zinc-blende GaN doped with 12.5% Ca on the cation sublattice and compensated by 4.17% vacancies on the N sublattice, zero stress, one Ga42Ca6N46 special quasirandom structure (SQS) by HSE06 on r²SCAN+rVV10 geometries (remark: this method missed its lab check) -> calculated band-gap energy (counting any defect levels) 1.64 eV
cubic zinc-blende ZnO with 25% of the cations substituted by Na and 25% by Ga, zero stress, one Zn24Na12Ga12O48 special quasirandom structure (SQS) by HSE06 on r²SCAN+rVV10 geometries (remark: this method missed its lab check) -> calculated band-gap energy (counting any defect levels) 1.66 eV
ZrO2 in the polar orthorhombic Pca2₁ phase with La on 12.5% of the cation sublattice, layered by filling adjacent cation planes ⊥ b in turn, and charge-compensating vacancies on 3.12% of O sites, no external stress, supercell composition Zr28La4O62 by r²SCAN+rVV10 (remark: not checked against measurements) -> calculated band-gap energy (counting any defect levels) 3.87 eV
Y/Ta co-substituted Pca2₁ HfO2 (Y on 3.12% of cation sites, Ta on 3.12% of cation sites), zero stress, one Hf30YTaO64 SQS supercell, coherent switching path through the t-phase by HSE06 on r²SCAN+rVV10 geometries -> calculated band-gap energy (at the transition state) 5.69 eV
tetragonal (P42/nmc) ZrO2 with Y on 6.25% of the cation sites, compensating vacancies on 1.56% of the O sites and uncompensated vacancies on 3.12% of the O sites, stress-free, one quasi-random Zr30Y2O61 cell by HSE06 (remark: not checked against measurements) -> calculated band-gap energy (counting any defect levels) 2.02 eV
Ruddlesden-Popper form of Ca3Hf2O7, (001) film at +2% biaxial strain, space group Cmc21 by DD-PBE0 on r²SCAN+rVV10 geometries (remark: not checked against measurements) -> calculated band-gap energy 6.68 eV
indium-doped ZrO2, antipolar orthorhombic phase (Pbca), 6.25% of cation sites doped, 1.56% of oxygen sites vacant as compensation, zero stress, one Zr30In2O63 special quasirandom structure (SQS) by LDA (remark: not checked against measurements) -> calculated band-gap energy (counting any defect levels) 3.40 eV
5L-MoSe2 in the AbA/CaC/AbA/CaC/AbA configuration, stacking sequence read from the bottom up, capital letters denote anions by rev-vdW-DF2 (remark: not checked against measurements) -> calculated band-gap energy 0.91 eV
tetragonal (P42/nmc) HfO2:Nd with Nd at a cation-site fraction of 6.25% and compensating V_O at an O-site fraction of 1.56%, epitaxially strained to the (111) plane of the polar phase at +2% biaxial strain, in its own lowest-energy orientation, single Hf30Nd2O63 SQS by HSE06 on r²SCAN+rVV10 geometries (remark: not checked against measurements; the tetragonal cell is distorted, and is tetragonal only on average; 4f levels left out) -> calculated band-gap energy (counting any defect levels) 6.07 eV
rutile-type TiO2, (100) film clamped to the lattice of IrO2, space group Pnn2 by HSE06 on r²SCAN+rVV10 geometries (remark: not checked against measurements) -> calculated band-gap energy 3.67 eV
gallium-doped Hf0.5Zr0.5O2, antipolar orthorhombic phase (Pbca), 18.8% of cation sites doped, 4.69% of oxygen sites vacant as compensation, zero stress, one Hf13Zr13Ga6O61 special quasirandom structure (SQS) by r²SCAN+rVV10 (remark: not checked against measurements) -> calculated band-gap energy (counting any defect levels) 4.07 eV
In-doped layered hexagonal Al0.67Sc0.33N (2.08% of cation sites, layers held flat), zero stress, one Al31Sc16InN48 special quasirandom structure (SQS) by r²SCAN+rVV10 (remark: the same calculation in HSE06 missed its lab check) -> calculated band-gap energy (counting any defect levels) 1.98 eV
Si-substituted rutile TiO2 (1 Si_Ti per 8-f.u. cell), film of Cm symmetry, (110) orientation, epitaxially clamped to IrO2 by DD-PBE0 on r²SCAN+rVV10 geometries (remark: not checked against measurements; for one orientation of the dopants) -> calculated band-gap energy 3.43 eV
rutile TiO2 with 2 Sc_Ti and 1 V_O per 8-f.u. cell, (101) epilayer commensurately strained on RuO2, most stable atomic arrangement identified, sp. gr. P1 by HSE06 on r²SCAN+rVV10 geometries (remark: not checked against measurements) -> calculated band-gap energy 3.96 eV
Sc-substituted wurtzite AlN (33.3% cation-site substitution), (0001) film, 0% epitaxial strain, one Al32Sc16N48 SQS supercell by PBEsol (remark: the same calculation in HSE06 missed its lab check) -> calculated band-gap energy (counting any defect levels) 3.20 eV
tetragonal (P42/nmc) ZrO2:In with In at a cation-site fraction of 6.25% and compensating V_O at an O-site fraction of 1.56%, epitaxially strained to the (001) plane of the polar phase at 0% biaxial strain, in its own lowest-energy orientation, single Zr30In2O63 SQS by r2SCAN (remark: not checked against measurements) -> calculated band-gap energy (counting any defect levels) 4.08 eV
Pca2₁ ZrO2 with 3.12% Mg on cation sites, compensated by vacancies on 1.56% of O sites, (001) film, -3% epitaxial strain, one Zr31MgO63 SQS supercell by HSE06 on r²SCAN+rVV10 geometries (remark: not checked against measurements) -> calculated band-gap energy (counting any defect levels) 5.18 eV
La-substituted wurtzite AlN (16.7% cation-site substitution), (0001) film, 0% epitaxial strain, one Al40La8N48 SQS supercell by PBEsol (remark: the same calculation in HSE06 missed its lab check) -> calculated band-gap energy (counting any defect levels) 2.26 eV
wurtzite AlN with B on 12.5% of the cation sites, stress-free, one quasi-random Al42B6N48 cell by r2SCAN (remark: the same calculation in HSE06 missed its lab check) -> calculated band-gap energy (counting any defect levels) 4.99 eV
Ti-doped m-HfO2 (P21/c), 6.25 cat% Ti, epitaxially strained to the (001) plane of the polar phase at +3% biaxial strain, in its own lowest-energy orientation, single Hf30Ti2O64 SQS by HSE06 on r²SCAN+rVV10 geometries (remark: not checked against measurements) -> calculated band-gap energy (counting any defect levels) 4.65 eV
perovskite-phase SrTiO3 with Ba occupying 1 of the Sr sites in 4 formula units, Pm phase under (111) epitaxial strain of 0% by PBEsol (remark: not checked against measurements; for one orientation of the dopants) -> calculated band-gap energy 2.02 eV
wurtzite AlN with Sc on 16.7% of the cation sites, (0001) film at +3% biaxial strain, one quasi-random Al40Sc8N48 cell by HSE06 on r²SCAN+rVV10 geometries (remark: this method missed its lab check) -> calculated band-gap energy (counting any defect levels) 4.56 eV
wurtzite AlN with Ga on 33.3% of the cation sites, stress-free, one quasi-random Al32Ga16N48 cell by LDA (remark: the same calculation in HSE06 missed its lab check) -> calculated band-gap energy (counting any defect levels) 3.56 eV
Y-doped anatase TiO2 with 1 Y on the Ti sublattice and 1 H at interstitial sites per 16 f.u., most stable configuration found, stress-free, Pm symmetry by DD-PBE0 on r²SCAN+rVV10 geometries (remark: not checked against measurements) -> calculated band-gap energy 3.62 eV